When the reaction Rh(C2H4)2(acac)* → Rh(C2H4)(acac)* + C2H4* on Rh(111) precovered with 10.2 H per nm² (1.57 nm² cell, acac: acetylacetonate) is calculated with harmonic transition-state theory on optB88-vdW//rev-vdW-DF2 (remark: the same calculation in rev-vdW-DF2 missed its lab check on clean surfaces' barriers; DFT didn't follow the whole path; may be too fast, as any rise to the separated fragments isn't counted), the log10 of the forward rate constant in s⁻¹ (200 °C) is 9.2, the log10 of the forward rate constant in s⁻¹ (300 °C) is 10.1, the log10 of the forward rate constant in s⁻¹ (400 °C) is 10.7 and the log10 of the reaction probability per collision from the gas (300 °C, if the layer doesn't block it) is 0.0.

We ran harmonic transition-state theory on RPBE//rev-vdW-DF2 on TiF4* → TiF3* + F* on Si-terminated C54-TiSi2(111) with 17.6 H/nm² preadsorbed (slab cell with a surface area of 1.36 nm²) (remark: the surface itself rearranges; the layer has a lower arrangement that the search missed; the layer rearranges into a higher form than its reference, and a lower one may exist; the search may have missed a lower arrangement of the layer; may include a further rebuilding of the surface; may be too fast, as any rise to the separated fragments isn't counted; the reactant is unbound in this method, so this means little) and found that its log10 of the forward rate constant in s⁻¹ (200 °C) is -2.2, its log10 of the forward rate constant in s⁻¹ (300 °C) is 0.1 and its log10 of the forward rate constant in s⁻¹ (400 °C) is 1.7.

When the elementary step RuCl2(CO)3* → RuCl(CO)3* + Cl* on CH3-covered Ru(0001) with 3.9 preadsorbed CH3 per nm² (slab cell with a surface area of 1.02 nm²) is calculated with harmonic transition-state theory on optB88-vdW//rev-vdW-DF2 (remark: the same calculation in rev-vdW-DF2 missed its lab check on clean surfaces' barriers; it may split as it lands; may be too fast, as any rise to the separated fragments isn't counted), the log10 of the forward rate constant in s⁻¹ (200 °C) is 10.9, the log10 of the forward rate constant in s⁻¹ (300 °C) is 11.2 and the log10 of the forward rate constant in s⁻¹ (400 °C) is 11.3.

We ran harmonic transition-state theory on rev-vdW-DF2 on CH3O* → CH3* + O* on Al/Cu-terminated η2-CuAl(001) (axes b < c < a) (remark: this method missed its lab check on barriers) and found that its log10 of the forward rate constant in s⁻¹ (200 °C) is -1.4, its log10 of the forward rate constant in s⁻¹ (300 °C) is 1.4, its log10 of the forward rate constant in s⁻¹ (400 °C) is 3.4 and its log10 of the backward rate constant in s⁻¹ (300 °C, per site at unit coverages) is -7.4.

When the surface reaction SiH2Cl2* → SiH2Cl* + Cl* over CoSi(100) (Co/Si termination) at an acac coverage of 2.6 per nm² (1.56 nm² cell, acac: acetylacetonate) is calculated with harmonic transition-state theory on rev-vdW-DF2 (remark: this method missed its lab check on clean surfaces' barriers; it may split as it lands; the barrier may be too low, as DFT didn't follow the whole path), the log10 of the forward rate constant in s⁻¹ (200 °C) is 1.9, the log10 of the forward rate constant in s⁻¹ (300 °C) is 3.6 and the log10 of the forward rate constant in s⁻¹ (400 °C) is 4.8.

We ran harmonic transition-state theory on rev-vdW-DF2 on the reaction H2* → 2 H* on Al-terminated Al3Ti(110) precovered with 3.6 N(CH3)2 per nm² (slab cell with a surface area of 1.4 nm²) (remark: this method missed its lab check on clean surfaces' barriers; DFT didn't follow the whole path) and found that its log10 of the forward rate constant in s⁻¹ (200 °C) is 5.3, its log10 of the forward rate constant in s⁻¹ (300 °C) is 6.3, its log10 of the forward rate constant in s⁻¹ (400 °C) is 6.9, its log10 of the backward rate constant in s⁻¹ (300 °C, per site at unit coverages) is 2.5 and its log10 of the reaction probability per collision from the gas (300 °C, if the layer doesn't block it) is -5.6.

When cyclo[C(CH3)(SiI3)CHCHCHCH]* → cyclo[C(CH3)(SiI2)CHCHCHCH]* + I* on the Si-terminated HfSi(210) surface (b < c < a setting) is calculated with harmonic transition-state theory on RPBE//rev-vdW-DF2 (remark: an adsorbate has partly split; the barrier may be too low, as DFT didn't follow the whole path; it probably has a faster way to split), the log10 of the forward rate constant in s⁻¹ (200 °C) is 12.6, the log10 of the forward rate constant in s⁻¹ (300 °C) is 12.6 and the log10 of the forward rate constant in s⁻¹ (400 °C) is 12.5.

When the reaction Al(CH3)3* → Al(CH3)2* + CH3* on Mo(110) precovered with 2.3 acac per nm² (1.75 nm² cell, acac: acetylacetonate) is calculated with harmonic transition-state theory on optB88-vdW//rev-vdW-DF2 (remark: the same calculation in rev-vdW-DF2 missed its lab check on clean surfaces' barriers; the layer has a lower arrangement that the search missed; may be too fast, as any rise to the separated fragments isn't counted), the log10 of the forward rate constant in s⁻¹ (200 °C) is 12.3, the log10 of the forward rate constant in s⁻¹ (300 °C) is 12.5, the log10 of the forward rate constant in s⁻¹ (400 °C) is 12.6 and the log10 of the reaction probability per collision from the gas (300 °C, if the layer doesn't block it) is -0.1.

When the surface reaction CHCHCHCHCHO_ads → CHCHCHCHCO_ads + H_ads on single-crystal Pt(111) is calculated with harmonic transition-state theory on RPBE//rev-vdW-DF2, the log10 of the forward rate constant in s⁻¹ (200 °C) is 7.5, the log10 of the forward rate constant in s⁻¹ (300 °C) is 8.4, the log10 of the forward rate constant in s⁻¹ (400 °C) is 9.0 and the log10 of the backward rate constant in s⁻¹ (300 °C, per site at unit coverages) is 4.3.

We ran harmonic transition-state theory on rev-vdW-DF2 on the elementary step SiH3CH3* ⟶ CH3* + SiH3* on Mo3Si(110) (Si termination) precovered with 3.0 CO/nm² (slab cell with a surface area of 1.35 nm²) (remark: this method missed its lab check on clean surfaces' barriers) and found that its log10 of the forward rate constant in s⁻¹ (200 °C) is 3.4, its log10 of the forward rate constant in s⁻¹ (300 °C) is 5.0, its log10 of the forward rate constant in s⁻¹ (400 °C) is 6.1, its log10 of the backward rate constant in s⁻¹ (300 °C, per site at unit coverages) is 5.5 and its log10 of the reaction probability per collision from the gas (300 °C, if the layer doesn't block it) is -0.2.

When the reaction C6H6* → CHCHCHCHCHCH* on Ir(100) is calculated with harmonic transition-state theory on r2SCAN+rVV10//rev-vdW-DF2 (remark: the same calculation in rev-vdW-DF2 missed its lab check on barriers), the log10 of the forward rate constant in s⁻¹ (200 °C) is -2.8, the log10 of the forward rate constant in s⁻¹ (300 °C) is -0.1, the log10 of the forward rate constant in s⁻¹ (400 °C) is 1.8, the log10 of the backward rate constant in s⁻¹ (300 °C) is 1.4 and the log10 of the reaction probability per collision from the gas (300 °C) is 0.0.

When the reaction Ni(dmap)2* + H* → Ni(dmap)* + Hdmap* on Al-terminated Ni2Al3(10-11) (Hdmap: 1-dimethylamino-2-propanol, dmap: 1-dimethylamino-2-propoxide) is calculated with harmonic transition-state theory on RPBE//rev-vdW-DF2 (remark: the barrier may be far too high, as the path may not begin at the reactant's lowest pose; an earlier saddle may be higher), the log10 of the forward rate constant in s⁻¹ (200 °C, per site at unit coverages) is -6.0, the log10 of the forward rate constant in s⁻¹ (300 °C, per site at unit coverages) is -2.6, the log10 of the forward rate constant in s⁻¹ (400 °C, per site at unit coverages) is -0.2 and the log10 of the backward rate constant in s⁻¹ (300 °C, per site at unit coverages) is 1.9.

When the reaction Hf(NH3)(Cp)* → Hf(NH3)* + (Cp)* on Hf/N-terminated HfN(100) is calculated with harmonic transition-state theory on rev-vdW-DF2 (remark: this method missed its lab check on barriers; only an estimate, as no saddle converged), the log10 of the forward rate constant in s⁻¹ (200 °C) is -6.4, the log10 of the forward rate constant in s⁻¹ (300 °C) is -2.9, the log10 of the forward rate constant in s⁻¹ (400 °C) is -0.5 and the log10 of the backward rate constant in s⁻¹ (300 °C, per site at unit coverages) is 2.9.

When the reaction MoOCl4* → MoCl4* + O* on Si-terminated tetragonal MoSi2(112) precovered with 3.2 N(CH3)2 per nm² (1.24 nm² cell) is calculated with harmonic transition-state theory on RPBE//rev-vdW-DF2 (remark: only an estimate, as no saddle converged; may be too fast, as any rise to the separated fragments isn't counted), the log10 of the forward rate constant in s⁻¹ (200 °C) is 7.2, the log10 of the forward rate constant in s⁻¹ (300 °C) is 8.1, the log10 of the forward rate constant in s⁻¹ (400 °C) is 8.7 and the log10 of the reaction probability per collision from the gas (300 °C, if the layer doesn't block it) is -7.4.

We ran harmonic transition-state theory on rev-vdW-DF2 on the dissociation of adsorbed Al(CH3CH(CH2)CH3)3I into adsorbed Al(CH3CH(CH2)CH3)2I and adsorbed CH3CH(CH2)CH3 on Al-terminated D0₂₃-ZrAl3(110) (remark: this method missed its lab check on barriers; an adsorbate has partly split; an earlier saddle may be higher; the saddle is mainly another motion than the bond's breaking) and found that its log10 of the forward rate constant in s⁻¹ (200 °C) is 3.4, its log10 of the forward rate constant in s⁻¹ (300 °C) is 4.9 and its log10 of the forward rate constant in s⁻¹ (400 °C) is 5.9.

When the dissociation of adsorbed CH3O into adsorbed HCHO and H on the Si/Ti-terminated Ti5Si3(0001) surface is calculated with harmonic transition-state theory on RPBE//rev-vdW-DF2 (remark: the program warned about an electronic state), the log10 of the forward rate constant in s⁻¹ (200 °C) is 2.6, the log10 of the forward rate constant in s⁻¹ (300 °C) is 4.2, the log10 of the forward rate constant in s⁻¹ (400 °C) is 5.4 and the log10 of the backward rate constant in s⁻¹ (300 °C, per site at unit coverages) is -0.6.

When Si2Cl6(ad) → 2 SiCl3(ad) on Si-terminated NiSi2(111), precovered with 15.6 Ni per nm² (slab cell with a surface area of 1.15 nm²) is calculated with harmonic transition-state theory on RPBE//rev-vdW-DF2 (remark: only an estimate, as no saddle converged; further bonds break past the saddle; the reactant is unbound in this method, so this means little), the log10 of the forward rate constant in s⁻¹ (200 °C) is 13.0, the log10 of the forward rate constant in s⁻¹ (300 °C) is 13.1 and the log10 of the forward rate constant in s⁻¹ (400 °C) is 13.0.

We ran harmonic transition-state theory on RPBE//rev-vdW-DF2 on the reaction dmap* → CH3N(CH3)CH2C(CH3)O* + H* on Al-terminated NiAl(100) (dmap: 1-dimethylamino-2-propoxide) (remark: the barrier may be too low, as DFT didn't follow the whole path) and found that its log10 of the forward rate constant in s⁻¹ (200 °C) is 5.0, its log10 of the forward rate constant in s⁻¹ (300 °C) is 6.4, its log10 of the forward rate constant in s⁻¹ (400 °C) is 7.4 and its log10 of the backward rate constant in s⁻¹ (300 °C, per site at unit coverages) is 3.8.

When CN* dissociation to C* and N* on the Al/Ru termination of RuAl(110) is calculated with harmonic transition-state theory on rev-vdW-DF2 (remark: this method missed its lab check on barriers; the surface itself rearranges), the log10 of the forward rate constant in s⁻¹ (200 °C) is -2.2, the log10 of the forward rate constant in s⁻¹ (300 °C) is 0.4, the log10 of the forward rate constant in s⁻¹ (400 °C) is 2.2 and the log10 of the backward rate constant in s⁻¹ (300 °C, per site at unit coverages) is -4.8.

We ran harmonic transition-state theory on optB88-vdW//rev-vdW-DF2 on the dissociation of adsorbed SiH3Cl into adsorbed SiH2Cl and H on CO-precovered Ni/Si-terminated NiSi(111) (8.6 CO/nm²) (slab cell with a surface area of 1.16 nm²) (remark: the same calculation in rev-vdW-DF2 missed its lab check on clean surfaces' barriers; the surface itself rearranges) and found that its log10 of the forward rate constant in s⁻¹ (200 °C) is -0.2, its log10 of the forward rate constant in s⁻¹ (300 °C) is 1.8, its log10 of the forward rate constant in s⁻¹ (400 °C) is 3.2 and its log10 of the reaction probability per collision from the gas (300 °C, if the layer doesn't block it) is -9.3.

We ran harmonic transition-state theory on rev-vdW-DF2 on the reaction Si2H6* → SiH3SiH2* + H* on Si-terminated PtSi(011) (axes b < a < c) precovered with 6.3 Cl per nm² (1.58 nm² cell) (remark: this method missed its lab check on clean surfaces' barriers) and found that its log10 of the forward rate constant in s⁻¹ (200 °C) is 6.0, its log10 of the forward rate constant in s⁻¹ (300 °C) is 6.8, its log10 of the forward rate constant in s⁻¹ (400 °C) is 7.4 and its log10 of the reaction probability per collision from the gas (300 °C, if the layer doesn't block it) is -6.5.

When the elementary step Al(CH3)3* → Al(CH3)2* + CH3* on Al3Sc(111) (Al/Sc termination) precovered with 2.5 acetylacetonate per nm² (2.03 nm² cell, acac: acetylacetonate) is calculated with harmonic transition-state theory on RPBE//rev-vdW-DF2 (remark: the layer rearranges into a higher form than its reference, and a lower one may exist; the reactant is unbound in this method, so this means little), the log10 of the forward rate constant in s⁻¹ (200 °C) is 5.4, the log10 of the forward rate constant in s⁻¹ (300 °C) is 6.7 and the log10 of the forward rate constant in s⁻¹ (400 °C) is 7.5.

When the surface reaction CH2CCHNH2* → CH2CCHNH* + H* over θ-CuAl2(101) (Al/Cu termination) is calculated with harmonic transition-state theory on optB88-vdW//rev-vdW-DF2 (remark: the same calculation in rev-vdW-DF2 missed its lab check on barriers), the log10 of the forward rate constant in s⁻¹ (200 °C) is 6.3, the log10 of the forward rate constant in s⁻¹ (300 °C) is 7.5, the log10 of the forward rate constant in s⁻¹ (400 °C) is 8.3, the log10 of the backward rate constant in s⁻¹ (300 °C, per site at unit coverages) is 2.5 and the log10 of the reaction probability per collision from the gas (300 °C) is 0.0.

We ran harmonic transition-state theory on rev-vdW-DF2 on Mo(NH3)Br_ads → MoBr_ads + NH3_ads on Mo2N(001) (β phase, Mo/N surface termination) (remark: this method missed its lab check on barriers) and found that its log10 of the forward rate constant in s⁻¹ (200 °C) is 6.1, its log10 of the forward rate constant in s⁻¹ (300 °C) is 7.2 and its log10 of the forward rate constant in s⁻¹ (400 °C) is 8.0.